First-principles data

| formula | symmetry | system | functional | remark | result |
|---|---|---|---|---|---|
| MoNbZr2C4 | P-1 | substitutional B impurity at the C site (next to 2 Mo, 1 Nb and 3 Zr), substitution level 1/16 | r2SCAN | doubtful: it includes the strain energy of another functional's geometry | substitution energy 0.29 eV |
| InSb | - | substitutional Mg impurity at the In site, substitution level 1/16 | PBE | - | lattice constant a 6.629 Å; mean distance from the doped site to its 4 nearest neighbours 2.832 Å; change in volume per atom -0.477 % |
| ZnCdMg2S4 | R3m | substitutional P impurity at the S site (next to 3 Mg and 1 Zn), substitution level 1/16 | r2SCAN | - | net spin moment of the cell 1.001 μB; largest spin moment on one atom 0.314 μB |
| CoPtGeSi | Pm | Ga substituting for Si (site 1 of 2), 25% Ga | PBE | - | density of states within about 0.4 eV of the Fermi level 0.374 states/eV per atom |
| delta-WN(11-20) surface | - | film 7.2 angstroms in thickness | SevenNet-0 (machine-learned potential) | - | surface energy 1.09 J/m2 |
| moissanite-6H (SiC) | - | substitutional P impurity at the C site (site 2 of 3), substitution level 1/24 | WC | doubtful: it includes the strain energy of another functional's geometry | substitution energy 2.46 eV |
| Mo2W2Te5SSe2 | Cm | substitutional Sb impurity at the Te site (site 4 of 5), substitution level 1/10 | r²SCAN+rVV10 | - | lattice constant a 28.27 Å; lattice constant b 3.425 Å; lattice constant c 5.938 Å; mean distance from the doped site to its 3 nearest neighbours 2.767 Å; change in volume per atom -0.216 % |
| Al2InN3 | P6_3mc | neutral vacancy on the Al sublattice (site 1 of 2), 36 atoms/cell | PBEsol | doubtful: the moment doesn't fit the electron count, so bands are partly filled on this k-mesh | net spin moment of the cell 2.814 μB; largest spin moment on one atom 0.431 μB |
| Sc2CO(11-20) surface | P-6m2 | film 3.8 angstroms in thickness | PBEsol | - | surface energy 1.29 J/m2 |
| cubic VC | - | substitutional Nb impurity at the vanadium site, substitution level 1/16 | PBEsol | - | density of states within about 0.4 eV of the Fermi level 0.539 states/eV per atom |
| Al2Ga2As3P | Pm | - | WC | - | calculated band gap 1.01 eV |
| As4P3Br3 | Cm | sheet, 2 layers | PBE+D3(BJ) | doubtful | electron affinity 4.58 eV |
| Ga2TeSe | P3m1 | sheet, 4 layers | PBE+D4 | - | ionization energy 4.71 eV |
| BiBr3 | - | 2D sheet | HSEsol | - | electron affinity 4.07 eV |
| SnPb2Se3 | Immm | - | PET-MAD-S 1.6 (machine-learned potential) | - | volume 28.9 Å³/atom |
| InScYN3(110) surface | I4mm | film 4.7 angstroms in thickness | PBE | - | mean distance to the nearest neighbour 2.225 Å; distance between the film's outermost nuclei 2.442 Å; shortest distance between two atoms 2.092 Å |